Computed values

| crystal | system | theory | remark | result |
|---|---|---|---|---|
| methylated amorphous SiO2 (a model of SiOCH), with 2.8 Si-CH3 and 1.4 OH per nm², carrying the product of O-H* + CoCp2 → O-Co(C5H5)* + CpH | reaction Co(C5H5)* + H2 → CoH* + CpH, simulation cell cross-section 1.45 nm² | HSE06-D3(BJ)//r2SCAN+rVV10 | not checked against measurements; a spin crossing wasn't calculated; one patch of a glass that a learned potential made; the precursor's own reaction is doubtful; the slab may have a lower form | activation barrier (from the adsorbed state) 0.91 eV; transition-state energy (relative to the separated reactants) 1.09 eV |
| TiN(111) terminated by a full O overlayer where the next N plane would sit, with one H per three O | reaction C5H13O2Si* + H2 → C5H14O2Si + H* at a full inhibitor layer of trimethoxy(propyl)silane (bound by Si(nPr)(OMe)3 + H* → SiC5H13O2* + CH4O; 1.8 per nm²), simulation cell cross-section 1.62 nm² | r2SCAN+rVV10 | this method missed its lab check on layers' densities and losses; a lower path may exist | activation barrier (from the adsorbed state) 2.92 eV; transition-state energy (relative to the separated reactants) 2.80 eV |
| amorphous HfO2 with 6.7 OH per nm² | reaction O-H* + ZnEt2 → O-ZnEt* + C2H6 (ZnEt2 = diethylzinc), 1.19 nm² cell | r2SCAN+rVV10 | this method missed its lab check on barriers; one patch of a glass that a learned potential made | activation barrier (from the adsorbed state) 0.61 eV; transition-state energy (relative to the separated reactants) -0.45 eV |
| (110)-oriented silicon terminated with one hydrogen per topmost surface atom | reaction Si-H* + RuO4 → Si-(RuO4·H)*, simulation cell cross-section 1.25 nm² | optB88-vdW//r2SCAN+rVV10 | r2SCAN+rVV10 missed its lab check on barriers; a lower path may exist; a lower, reacted state exists; an electron probably moves on adsorption | activation barrier (from the adsorbed state) 0.13 eV |
| bare ruthenium(0001) | reaction C6H17N2Si* → CH2* + C5H15N2Si* at a full inhibitor layer of bis(dimethylamino)dimethylsilane (bound by SiMe2(NMe2)2 → SiC6H17N2* + ½ H2; 1.9 per nm²), simulation cell cross-section 1.57 nm² | RPBE//r2SCAN+rVV10 | r2SCAN+rVV10 missed its lab check on layers' densities and losses | activation barrier 0.33 eV |